r2SCAN run on MgTiO3 (magnesium titanate) in P-1 finished: hole mass (harmonic mean over directions) = 2.837 m_e
HSE06 run on Be1 Ge1 Na2 Se4 in I-4, Bi at the Ge position (Bi_Ge), substituted fraction x = 1/4 finished: computed widest gap near the Fermi level = 1.241 eV, computed gap between filled and empty levels = 0.539 eV, net spin moment of the cell = 1 μB, largest spin moment on one atom = 0.128 μB
r2SCAN run on Si2 Ta2 V1 in P4/mbm, (100) facet, 9.7 Å thick film finished: mean distance to the nearest neighbour = 2.488 Å, distance between the film's outermost nuclei = 8.423 Å, shortest distance between two atoms = 2.400 Å
r2SCAN+SOC run on Ge1 Sb1 Ta1 in P4/nmm, (100) facet, 11.1 Å thick film finished: work function = 4.42 eV
r2SCAN run on CdZn6S7 in C2, Sb substituting for Zn (site 3 of 3), 1 in 12 (remark: doubtful) finished: net spin moment of the cell = 0.500 μB, largest spin moment on one atom = 0.166 μB
r2SCAN run on Au4 Pd1 Sc1 in C2/m, (010) facet, 4.3 Å thick film finished: computed band gap = 0.00 eV
r2SCAN run on Ba4 Ca1 Zn1, slab cut parallel to the (101) plane, ~8 Å thick, indexed on the ordered crystal's axes, outermost Ba replaced by La finished: work function = 2.67 eV
r2SCAN run on HfGe5N8 in R-3m, O substituting for N (next to 4 Ge), 1 in 16 finished: substitution energy = -1.41 eV